[r2SCAN] diamond-cubic Ge (space group Fd-3m), N on Ge's site, at the measured lattice, charge +1, Td symmetry: average distance between the defect N and its 4 neighbouring Ge atoms in a supercell of 64 lattice sites sampled at a single k-point = 2.140 Å, total magnetic moment (spin contribution) = 0 μ_B